Computed values

formula	symmetry	system	theory	remark	result
Pt(CH3)(CO)2(ads) → Pt(CH3)(CO)(ads) + CO(ads) on Pt(111)	-	-	r2SCAN+rVV10//rev-vdW-DF2	the same calculation in rev-vdW-DF2 missed its lab check; a ligand is bound by another atom than usual	activation barrier from the adsorbed reactant 0.15 eV
α-cristobalite SiO2(101) with a single-silanol density of 4.9 nm⁻²	-	band of the O-H stretch of hydrogen-bonded OH bonded to Si (the lower in wavenumber of 2 such; one mode per cell) at the reacting site after the step O-H* + SiMe3(OEt) → O-SiMe2(OEt)* + CH4, 1.6 nm² supercell	r2SCAN+rVV10	such values missed their lab check in r2SCAN+rVV10; the product may have lower forms; rough for a hydrogen-bonded group	anharmonic wavenumber (Morse estimate) 3189 cm-1
Mo(C6H6)2(ads) → Mo(C6H6)(ads) + C6H6(ads) on Si-terminated MoSi2(112) (tetragonal phase) precovered with 6.1×10¹⁴ Cl atoms/cm²	-	1.65 nm² surface supercell	r2SCAN+rVV10//rev-vdW-DF2	the same calculation in rev-vdW-DF2 missed its lab check on clean surfaces' barriers; the barrier may be too high, as the path starts above the reactants' lowest state; the surface itself rearranges; the layer rearranges into a higher form than its reference, and a lower one may exist; the search may have missed a lower arrangement of the layer; may include a further rebuilding of the surface; the clean surface's value is doubtful; only an estimate, as no saddle converged	energy of the transition state less that on the clean surface, both relative to the gas -0.14 eV
interstitial O near the interface of amorphous Al2O3 on monolayer MoS2	-	0.4 Å into the monolayer MoS2 from interface 1, bonded to 1 S at charge 0, bonded to 2 Al + 1 H at charge -2	r2SCAN+rVV10	one site in one model; a metastable level in HSE06; the defect moves or rebonds away from this site; its depth differs with its charge; the same calculation in HSE06 missed its lab check	transition level above valence band of monolayer MoS2 (-1/-2) 1.17 eV
HfC	Fm-3m	Cd impurity, chemical-potential range limited by precipitation of the pure elements or by vacancies forming spontaneously, without other compounds as competing phases	r2SCAN meta-GGA	this method missed its lab check; this route is in doubt	equilibrium activation energy of diffusion by Hf vacancies, from its most stable site (Hf-rich) 12.06 eV; equilibrium activation energy of diffusion by Hf vacancies, from its most stable site (C-rich) 8.85 eV
amorphous gallium-zinc oxide (2:1 Ga:Zn)	-	O atom (bonded to 1 Ga and 3 Zn; 3.67 Å from the defect) at interstitial H (charge -1; as a hydroxyl; nearest metals Ga at 2.5 Å, Zn at 2.5 Å, Ga at 2.5 Å, Ga at 2.7 Å and Ga at 2.8 Å)	r2SCAN meta-GGA	not checked against measurements; a learned potential made the glass; metals trap two of the electrons; without the cell's charged background, about 0.2 eV higher per unit of positive charge; with the core hole its sign may differ	initial-state O 1s binding-energy shift (relative to its element's mean in the defect-free film) 0.68 eV; initial-state O 1s binding-energy shift (relative to the same atom without the defect) -0.05 eV
the gas-phase ligand exchange Ta((CH3)3CN)(N(CH3)2)3 + SiH(CH3)3 → TaH((CH3)3CN)(N(CH3)2)2 + Si(CH3)3(N(CH3)2)	-	-	r2SCAN-D4//ωB97X-D3(BJ)	not checked against measurements	reaction enthalpy at 298 K 38.9 kJ/mol
θ-TaN	P-6m2	vacancy-assisted diffusion of substitutional Mo on Ta sites, path: the lowest for long-range travel within one plane	DFT (PBEsol)	a rival form or path lies close; not checked against measurements	migration volume (positive if pressure raises the barrier) 4.6 Å³; slope of the migration barrier with tensile biaxial strain in the (001) plane -161 meV/%; slope of the migration barrier with tensile strain under uniaxial stress along [100] (minimum over orientations) -102 meV/%; slope of the migration barrier with tensile strain under uniaxial stress along [100] (maximum over orientations) 34 meV/%
NiSi2	Fm-3m	Bi migration by the vacancy mechanism, on Si's site, paired with a vacancy of Si, rich limits set by the pure elements or spontaneous vacancies, ignoring other compounds	r2SCAN meta-GGA	this method missed its lab check; an upper bound; diffusion in real samples may be far faster	activation energy of diffusion with equilibrium vacancies (Ni-rich) 0.70 eV; activation energy of diffusion with equilibrium vacancies (Si-rich) 0.87 eV
monoclinic (P21/c) HfO2 with Y on 12.5% of the cation sites and compensating vacancies on 3.12% of the O sites, with the dopants filling adjacent cation planes in turn, normal to the polar phase's b axis	-	stress-free, Hf28Y4O62 cell	DFT-LDA	-	mean static permittivity (at fixed strain) 17.2; lowest principal static permittivity (at fixed strain) 14.7; middle principal static permittivity (at fixed strain) 18.0; highest principal static permittivity (at fixed strain) 18.8
Be-substituted SiGe (F-43m, 3.12% Be occupancy on the Ge site, 7.3×10²⁰ cm⁻³)	-	non-SOC calculation, ordered alloy host at its undoped r2SCAN lattice constants, periodic neutral impurity array	r2SCAN meta-GGA	the same calculation in HSE06 missed its lab check	calculated change in the band gap (undoped host with as many holes in jellium) 0.032 eV; optical effective mass (undoped host with as many holes in jellium) 0.349 m_e; unscreened plasma energy (undoped host with as many holes in jellium) 2.41 eV
sapphire (Al2O3)	-	Na substituting for Al, charge +1, spin 3/2, about C3 symmetry, nucleus: Na with 6 O at 2.12 to 2.23 Å, part of the defect, 2.12 Å from the atom with the most spin	PBEsol on HSE06 geometries	the ground state is unsure	quadrupole coupling eQVzz/h of ²³Na 2.33 MHz; net spin on the atom (in its Voronoi cell) 0.034 electrons
amorphous In-Ga oxide (In:Ga = 1:2)	-	O atom (bonded to 1 In and 2 Ga at 1.83 to 2.20 Å), defect-free, quenched sample 7	HSE06 on r2SCAN geometries	such values missed their lab check; a learned potential made the glass	quadrupole coupling C_Q of ¹⁷O 5.60 MHz
Y3Al5O12 garnet	-	Rh substituting for Al, substitutional site 16a, coordination number 6 with O ligands, mean bond length at the site 1.92 Å	HSE06 hybrid DFT	-	distance from the Rh atom to its nearest neighbour, O (charge -1) 2.08 Å; displacement of the Rh atom from the lattice site (charge -1) 0.00 Å; distance from the Rh atom to its nearest neighbour, O (charge -2) 2.26 Å; displacement of the Rh atom from the lattice site (charge -2) 0.09 Å
clean AlAs(001) in its c(4×4)-β reconstruction	-	reaction Al(CH3)3(g) → Al(CH3)2* + CH3* (dissociative adsorption) at the two atoms of one dimer (bare As and bare As), central dimer of the block, 1.28 nm² supercell	transition-state theory on rev-vdW-DF2//r2SCAN+rVV10	r2SCAN+rVV10 missed its lab check on barriers	log10 of the rate of crossing the barrier in s⁻¹ (from the gas at 1 Torr, per free site, 400 °C) -6.0; log10 of the rate of crossing the barrier in s⁻¹ (from the gas at 1 Torr, per free site, 550 °C) -4.7; log10 of the rate of crossing the barrier in s⁻¹ (from the gas at 1 Torr, per free site, 700 °C) -3.8; log10 of the rate constant of crossing the barrier in s⁻¹ (from the adsorbed state, 400 °C) 1.3; log10 of the rate constant of crossing the barrier in s⁻¹ (from the adsorbed state, 550 °C) 3.2; log10 of the rate constant of crossing the barrier in s⁻¹ (from the adsorbed state, 700 °C) 4.5
HfZrO4	Pc	N–La complex (N_O–La_Zr), polar orthorhombic phase, Hf and Zr in alternate (001) planes, charge +1, spin 1/2, on the O site with 2 Hf and 2 Zr at a mean 2.19 Å, about C1 symmetry, nucleus: Zr with 6 O at 1.97 to 2.25 Å and 1 N at 2.17 Å, 2.17 Å from the atom with the most spin	r2SCAN on HSE06 geometries	the isotropic part is numerically unsure by about 3 MHz; the isotropic part lacks core polarization; in a test radical the isotropic part was over 25% off the all-electron value	isotropic ⁹¹Zr hyperfine coupling a 6.77 MHz